DFT results

At the DFT (LDA) level, Cd5S2Se2Te in I-4m2 (biaxially strained by +1.5% in the (100) plane) shows a volume per atom of 27.5 A^3/atom. According to DFT-PBE, AlSc3O6 (aluminum scandium oxide) in R3 ([0001] axis strained uniaxially by +1.5%) has an a-axis length of 5.215 Å, a unit-cell edge length c of 14.18 Å, a density of 3.846 g/cc, a mean nearest-neighbour distance of 1.995 Å, a shortest Sc–X distance (X in the first shell) of 2.043 Å and a longest Sc bond length in the first coordination shell of 2.234 Å.